Simulation summary

At the hybrid DFT (HSE06) level, Pd<sub>3</sub>WSSe<sub>4</sub> in P3m1 shows a calculated energy band gap of 0.0 eV.